DFT (LDA) predicts that the (11-20) surface plane of CoAs2O6 in P-31m, No. 162 (9.6 Å slab) (remark: not the ground state) has a workfunction of 6.21 eV. vdW-DF3-opt2 gives the (110) surface plane of Zr2TiNi in P4mm, No. 99 (8.7 Å slab) a workfunction of 3.91 eV. hybrid DFT (HSE06) gives the (100) surface of FePdP in P4/nmm (10.8 Å film) a workfunction of 4.89 eV. r²SCAN+rVV10 predicts that the (110) surface of ScPtNiSn in F-43m (4.5 Å film) has a workfunction of 3.94 eV. DFT-PBEsol gives the (11-20) surface of NbMoN in P3m1 (6.2 Å film) a workfunction of 3.80 eV. DFT-PBEsol predicts that the (0001) surface plane of HfGe2 (hafnium digermanide) in P6222, No. 180 (16.3 Å slab) has a workfunction of 3.85 eV. hybrid DFT (HSE06) gives the (001) surface plane of TiPdSi in Pnma, No. 62 (11.0 Å slab) a workfunction of 4.01 eV. optB86b-vdW predicts that the (110) surface plane of NbP2 (niobium diphosphide) in C2/m, No. 12 (12.0 Å slab) has a workfunction of 5.18 eV.